First-principles data

* Mn3PtAu2Sb3 in P3m1: DFT (r2SCAN) (remark: doubtful: it includes the strain energy of another functional's geometry) enthalpy of formation -0.4 eV/atom
* H in I4/mmm, +2.4% uniaxial strain along [001]: hybrid DFT (HSE06) computed bandgap 10.4 eV; vs lab value: unstrained H2 (solid, P63/mmc): band gap = 15.0 eV (solid molecular hydrogen)
* ordered GaSe0.625S0.375 in Pm: PBE+D3(BJ) mean distance between the gallium site and the 4 closest atoms 2.430 Å
* ordered SnS0.5Se1.5 in P2/m, +1.2% (001) biaxial strain: PBE+D3(BJ) maximum distance from Se to its first-shell neighbors 2.734 Å, strain along the (001) plane normal -1.387 %
* Ba2SnTiO6 in P4/mmm, external pressure of 16 GPa: rigid-ion Morse (force field) mean atomic volume 12 Å3/atom
* Pb2ZrTiO6 in P4mm, external pressure of 2.5 GPa: PET-OMat-S (machine-learned potential) relative enthalpy ΔH vs. the P4/mmm polymorph -30.54 meV/atom
* CuSe in P4/nmm: r2SCAN+rVV10 density of states N(E) averaged over approximately EF ± 0.2 eV 0.668 states/eV per atom, average Fermi velocity 4.538 10⁵ m/s
* Hg3SSeTe in Imm2: PET-OMat-S (machine-learned potential) lowest optical-branch frequency at the BZ center (negative for an imaginary mode) 18.09 cm-1
* Al4PSbAs2 in I-4, +0.8% (110) biaxial strain: DFT (r2SCAN) unit cell dimension a 5.761 Å, lattice parameter c 11.58 Å, crystal density 3.549 g cm⁻³, mean distance to the closest neighbouring atom 2.456 Å, shortest center-to-vertex distance in the Sb coordination polyhedron 2.625 Å, maximum distance from Sb to its first-shell neighbors 2.634 Å
* K2CuAs in Cmcm, external pressure of 1.5 GPa: DFT-PBE lowest optical-branch frequency at the BZ center (negative for an imaginary mode) 70.64 cm-1
* BaPbZr2O6 in Pmm2, ε_[010] = -0.5%, uniaxial: DFT-PBEsol mean atomic volume 15 Å3/atom
* gray antimony (Sb), -0.5% (0001) biaxial strain: DFT-PBE lowest optical-branch frequency at the BZ center (negative for an imaginary mode) 114.8 cm-1
* rutile TiO2 in P42/mnm, -1.2% biaxial strain in the (110) plane: GFN1-xTB (tight binding) hole effective mass (harmonic mean over directions) 0.863 m0, energy relative to the unstrained structure 3.208 meV/atom, average in-plane stress (σxx + σyy)/2 (tensile > 0) -4.726 GPa; vs lab value: unstrained TiO2 (anatase, I41/amd): hole mass = 0.8 m_e
* HfVS4 in P-6m2, moments aligned ferromagnetically: vdW-DF-C09 (remark: doubtful: it includes the strain energy of another functional's geometry) enthalpy of formation -1.3 eV/atom
* GaSb: PET-MAD-S 1.6 (machine-learned potential) mean atomic volume 29 Å3/atom
* Nb2O5 in Cm: WC computed minimum direct band gap 2.528 eV; vs lab value: Nb2O5 (orthorhombic, Pbam): band gap = 3.5 eV
* TaNbCN in P3m1, +1% biaxial strain in (0001), no Poisson relaxation: DFT-PBEsol computed bandgap 0.0 eV
* ZrP2S6 in Fdd2, +2.4% (100) biaxial strain: HSE06@PBE computed bandgap 3.1 eV
* MoIn2B2 in Imm2: PET-MAD-S 1.6 (machine-learned potential) enthalpy of formation 0.4 eV/atom
* LaLuO3 in P3m1: MACE-MPA-0 (machine-learned potential) lowest optical-branch frequency at the BZ center (negative for an imaginary mode) 42.95 cm-1
* ReTe2 in Pa-3: DFT (LDA) density of states N(E) averaged over approximately EF ± 0.4 eV 1.092 states/eV per atom, largest atomic spin magnetic moment 0.000 Bohr magnetons
* Sc3InN4 in C2/m, -1% biaxial strain in the (001) plane: DFT-PBE unit cell dimension a 10.55 Å, unit-cell parameter b 3.202 Å, lattice parameter c 5.614 Å, crystal density 5.424 g cm⁻³, mean distance to the closest neighbouring atom 2.230 Å, shortest center-to-vertex distance in the N coordination polyhedron 2.210 Å
* HfSi2O6 in C222: DFT-PBE mean atomic volume 17 Å3/atom
* ordered W0.5Mo0.5S2, free-standing 2D crystal, in-plane uniaxial ε = +2%, ⊥ shortest lattice translation: PET-OMat-S (machine-learned potential) (remark: without LO-TO splitting) highest-frequency Γ mode without LO–TO splitting 444 cm-1
* PdNiSi2 in Pmn21, -0.5% uniaxial strain along [001]: MACE-MPA-0 (machine-learned potential) mean atomic volume 13 Å3/atom
* MnFe2Co2Ni7 in Amm2, -3.6% biaxial strain in the (001) plane: DFT-PBE density of states N(E) averaged over approximately EF ± 0.4 eV 0.814 states/eV per atom, spin polarization near the Fermi level -27.32 %, largest atomic spin magnetic moment 3.205 Bohr magnetons
* Hg2CuSn in Fm-3m, fixed Rh2CuSn cell: PET-OMat-S (machine-learned potential) stiffness matrix element C11 321.7 GPa, stiffness matrix element C12 372.0 GPa, stiffness matrix element C44 41.61 GPa
* BiCrO3 in R32, ε_[0001] = -3%, uniaxial: DFT-PBEsol lowest optical-branch frequency at the BZ center (negative for an imaginary mode) 80.29 cm-1
* Cu5CoSn2 in Pmm2, external pressure of 2.5 GPa: DFT (r2SCAN) density of states at the Fermi energy 0.496 states/eV per atom
* InAlPSb in Pmm2: DFT-PBEsol computed bandgap 0.3 eV
* LaLuSi2O7 in C2: DFT-PBE electron effective mass m* 0.55 m0
* In2AlP3 in I-4m2: DFT-PBE hole effective mass (harmonic mean over directions) 0.203 m0